DFT results

When Ru3O3F8 (P4/mcc) is calculated with DFT-r2SCAN, the theoretical band gap is 0.57 eV.
When the (10-12) surface of CaTe (P63/mmc) is calculated with DFT-r2SCAN, the specific surface energy is 0.55 J/m^2.
When LiLa2I3 (I4/mmm) is calculated with r²SCAN+rVV10, the bulk modulus K is 37 GPa.
When a (21-30)-oriented Zr3Mo2Si3C surface (P63/mcm) is calculated with DFT-r2SCAN, the work function φ is 4.47 eV.